crystal & space group & system & theory & result \\
\hline
Sn$_{2}$ZrS$_{5}$Se & #8 & 2D sheet, 1-layer slab & HSE06+D3 & calculated lowest direct bandgap 1.792 eV \\
BiSrLi & #62 & barium at the strontium position, site fraction 1/8 & BEEF-vdW & ΔE$_{sub}$ 0.01 eV \\